BaRuAsF [P4/nmm] by r2SCAN -> imaginary part of the interband dielectric function at 3 eV 10, imaginary part of the interband dielectric function at 5 eV 3.1
Ca3LaMg8 [R3m] by r2SCAN -> imaginary part of the interband dielectric function at 0.5 eV 111, imaginary part of the interband dielectric function at 0.75 eV 69, imaginary part of the interband dielectric function at 1 eV 51, imaginary part of the interband dielectric function at 1.25 eV 27, imaginary part of the interband dielectric function at 1.5 eV 15, imaginary part of the interband dielectric function at 2 eV 7.8
Hf4AlP [P4/mcc] by r2SCAN -> imaginary part of the interband dielectric function at 3 eV 13, imaginary part of the interband dielectric function at 5 eV 8.7
monoclinic Au$_6$Ca$_5$Ba [P2/m, monoclinic] by r2SCAN -> imaginary part of the interband dielectric function at 0.5 eV 69, imaginary part of the interband dielectric function at 0.75 eV 22, imaginary part of the interband dielectric function at 1 eV 9.0, imaginary part of the interband dielectric function at 1.25 eV 5.8, imaginary part of the interband dielectric function at 1.5 eV 4.8, imaginary part of the interband dielectric function at 2 eV 4.1
orthorhombic La$_2$PS [Pmmn, orthorhombic] by r2SCAN+rVV10 -> imaginary part of the interband dielectric function at 0.5 eV 5.5, imaginary part of the interband dielectric function at 0.75 eV 1.5, imaginary part of the interband dielectric function at 1 eV 0.57, imaginary part of the interband dielectric function at 1.25 eV 0.30, imaginary part of the interband dielectric function at 1.5 eV 0.25, imaginary part of the interband dielectric function at 2 eV 1.1
tetragonal AlMnSc$_2$C [P4/mmm, tetragonal] by r2SCAN -> imaginary part of the interband dielectric function at 0.5 eV 13, imaginary part of the interband dielectric function at 0.75 eV 22, imaginary part of the interband dielectric function at 1 eV 26, imaginary part of the interband dielectric function at 1.25 eV 18, imaginary part of the interband dielectric function at 1.5 eV 19, imaginary part of the interband dielectric function at 2 eV 19
monoclinic Hf$_4$NS$_5$ [C2/m, monoclinic] by r2SCAN -> imaginary part of the interband dielectric function at 0.5 eV 12, imaginary part of the interband dielectric function at 0.75 eV 3.6, imaginary part of the interband dielectric function at 1 eV 1.1, imaginary part of the interband dielectric function at 1.25 eV 0.80, imaginary part of the interband dielectric function at 1.5 eV 4.2, imaginary part of the interband dielectric function at 2 eV 20
tetragonal Al$_3$ZnY$_4$ [P4/mmm, tetragonal] by r2SCAN -> imaginary part of the interband dielectric function at 3 eV 16, imaginary part of the interband dielectric function at 5 eV 4.4